Hf3SSe3Te2 [Cm], -2.25% uniaxial strain along [010] by r²SCAN+rVV10 -> density of states within about 0.2 eV of the Fermi level 0.085 states/eV per atom, energy relative to the unstrained cell 4.822 meV/atom, uniaxial stress, positive in tension -2.327 GPa